DFT results

With PET-OMat-S (machine-learned potential), we obtain for FeMnO14Sb3Y3 [R-3m, #166] a lowest zone-center optical phonon frequency (negative if imaginary) of 21.76 cm^-1.
Calculations on KScTe2 [P63/mmc, #194] with PBEsol yield a lowest zone-center optical phonon frequency (negative if imaginary) of 32.49 cm^-1.
Calculations on AgCd [Pm-3m] (+1.5% biaxial strain in the (001) plane) with PET-OMat-S (machine-learned potential) yield a lowest zone-center optical phonon frequency (negative if imaginary) of 116.3 cm^-1.
With SOGGA, we obtain for AsBaK [F-43m, #216] a lowest zone-center optical phonon frequency (negative if imaginary) of 105.4 cm^-1 and a birefringence Δn (ne − no) of 0.000.
With MACE-MPA-0 (machine-learned potential), we obtain for BrCoO6Rb [P312, #149] a lowest zone-center optical phonon frequency (negative if imaginary) of 63.75 cm^-1.
Calculations on AcBi2Li2Na [P-3m1, #164] with PBEsol yield a lowest zone-center optical phonon frequency (negative if imaginary) of 64.13 cm^-1.
Calculations on CsNaBi2Ti4O12 [Amm2] with SevenNet-0 (machine-learned potential) yield a lowest zone-center optical phonon frequency (negative if imaginary) of 35.69 cm^-1.
With MACE-MPA-0 (machine-learned potential), we obtain for HgP4Sc4Te [R3m, #160] a lowest zone-center optical phonon frequency (negative if imaginary) of -76.08 cm^-1.
Calculations on TiNb2Mo9 [Immm] with SevenNet-l3i5 (machine-learned potential) yield a lowest zone-center optical phonon frequency (negative if imaginary) of 101.7 cm^-1.
Calculations on GaP3Sb2 [Immm, #71] with PBEsol yield a lowest zone-center optical phonon frequency (negative if imaginary) of -84.62 cm^-1.
Calculations on As2Hg [Pna21, #33] with PBEsol yield a lowest zone-center optical phonon frequency (negative if imaginary) of 28.46 cm^-1.
With PET-OMAD-S (machine-learned potential), we obtain for BiInTeZn [R3m, #160] a lowest zone-center optical phonon frequency (negative if imaginary) of 29.36 cm^-1.
With PBEsol, we obtain for As3RbZn4 [P4/mmm, #123] ((001) in-plane biaxial strain of +1%) (remark: doubtful: differences from other cells or methods may come from unequal k-meshes, smearings or other settings) a lowest zone-center optical phonon frequency (negative if imaginary) of 10.64 cm^-1.
Calculations on V8Zn [I4/mmm, #139] with PET-OMat-S (machine-learned potential) yield a lowest zone-center optical phonon frequency (negative if imaginary) of 111.9 cm^-1.
With PET-OMat-S (machine-learned potential), we obtain for Ag7Pd2 [I4/mmm, #139] a lowest zone-center optical phonon frequency (negative if imaginary) of 35.95 cm^-1.
Calculations on RhCo6Pt [P-6m2] with PET-OMat-S (machine-learned potential) yield a lowest zone-center optical phonon frequency (negative if imaginary) of 93.66 cm^-1.
Calculations on ordered Cs0.75Rb0.25Br [Im-3m, #229] with rev-vdW-DF2 yield a lowest zone-center optical phonon frequency (negative if imaginary) of 35.08 cm^-1.
Calculations on SiHBr3 [P63] (at 8 GPa) with vdW-DF-cx yield a lowest zone-center optical phonon frequency (negative if imaginary) of 73.22 cm^-1.
Calculations on Cu8Li [I4/mmm, #139] with SevenNet-l3i5 (machine-learned potential) yield a lowest zone-center optical phonon frequency (negative if imaginary) of 137.1 cm^-1.
Calculations on Rh3Co2 [Cmmm] with PET-OMat-S (machine-learned potential) yield a lowest zone-center optical phonon frequency (negative if imaginary) of 112.1 cm^-1.
With MACE-MPA-0+D3(BJ) (machine-learned potential), we obtain for CuInS3Sr [Cmcm, #63] a lowest zone-center optical phonon frequency (negative if imaginary) of 50.41 cm^-1.
Calculations on Bi2Sb2Se3Te3 [Imm2] with PET-OMat-S (machine-learned potential) yield a lowest zone-center optical phonon frequency (negative if imaginary) of -39.29 cm^-1.
With PET-MAD-S 1.6 (machine-learned potential), we obtain for Ag12AuSb3 [Fmm2, #42] a lowest zone-center optical phonon frequency (negative if imaginary) of 52.94 cm^-1.
Calculations on K2BrI [P4/mmm] with PBEsol yield a lowest zone-center optical phonon frequency (negative if imaginary) of 32.98 cm^-1, a mean clamped-ion dielectric constant of 2.775, a long-wavelength refractive index n∞ averaged over polarisation directions of 1.666 and a birefringence Δn (ne − no) of -0.005.
With PBEsol, we obtain for MoPd8V [P4/m, #83] a lowest zone-center optical phonon frequency (negative if imaginary) of 108.8 cm^-1.
With SevenNet-0 (machine-learned potential), we obtain for Hf2Ti2BiSb [I4mm] a lowest zone-center optical phonon frequency (negative if imaginary) of 51.30 cm^-1.
With PET-OMat-S (machine-learned potential), we obtain for Hf5TiRh4 [P4/mmm] a lowest zone-center optical phonon frequency (negative if imaginary) of 40.60 cm^-1.
Calculations on NbPb2TaY2 [P-4m2, #115] with HSE06 yield a lowest zone-center optical phonon frequency (negative if imaginary) of 62.93 cm^-1.
With PET-OMat-S (machine-learned potential), we obtain for Hf7Mo [I4/mmm] a lowest zone-center optical phonon frequency (negative if imaginary) of -47.36 cm^-1.
With SevenNet-0 (machine-learned potential), we obtain for ZnIrF6 [P-31c] a lowest zone-center optical phonon frequency (negative if imaginary) of 57.18 cm^-1.
Calculations on GaO3Ru [R-3, #148] with SevenNet-0 (machine-learned potential) yield a lowest zone-center optical phonon frequency (negative if imaginary) of -40.33 cm^-1.
Calculations on Mg2O6SrU [R-3, #148] with PBEsol yield a lowest zone-center optical phonon frequency (negative if imaginary) of 100.8 cm^-1, a mean clamped-ion dielectric constant of 3.997, a long-wavelength refractive index n∞ averaged over polarisation directions of 1.999 and a birefringence Δn (ne − no) of 0.146.